1. WTa (space group Cmme, No. 67), (0 1 0) face, 6.9-Å-thick slab: EAM (force field) specific surface energy 2.2 J/m^2
2. B$_2$NP (space group P3m1, No. 156), (11$\bar{2}$0) face, 8.6-Å-thick slab: DFT (LDA) electron affinity 4.2 eV
3. B12AsP (space group R3m): DFT-PBEsol theoretical density 3.129 g/cm³, mean distance to the closest neighbouring atom 1.772 Å, unit-cell edge length a 6.051 Å, unit cell dimension c 11.83 Å, avg. distance from P to its 3 NNs 1.927 Å, avg. distance from As to its 3 NNs 1.979 Å
4. Mn3Sn (space group P63/mmc), (0001) surface, 6.4 Å film: DFT-PBEsol mean distance to the closest neighbouring atom 2.532 Å, slab thickness between the outermost nuclei 4.735 Å, shortest interatomic contact 2.476 Å
5. full-Heusler AlFe$_2$Ta, Co substitutional on Fe, on 1 of 16 sublattice sites: DFT-PBEsol unit-cell edge length a 5.848 Å, mean distance between the dopant and its 8 nearest neighbours 2.539 Å, relative change in volume per atom 0.087 %
6. TiTaC$_2$ (space group P4/mmm, No. 123), (1 1 0) face, 6.6-Å-thick slab: DFT-PBE E$_{vac}$ − E$_F$ 3.6 eV
7. MoWSTe$_3$ (space group P3m1, No. 156), Bi substitutional on Mo, on 1 of 4 sublattice sites: MACE-MPA-0 (machine-learned potential) (remark: doubtful: it includes the strain energy of another functional's geometry) ΔE$_{sub}$ 3.0 eV
8. CoFeTi$_2$ (space group P4/mmm, No. 123), Mn substitutional on Co, 12.5% Mn substitution: DFT (r2SCAN) (remark: doubtful) mean density of states in a window of roughly ±0.4 eV centred on E$_F$ 0.516 states/eV per atom, near-E$_F$ spin polarization 39.11 %, net μ$_{spin}$ per cell 6.248 Bohr magnetons, maximum site-projected spin moment 1.330 Bohr magnetons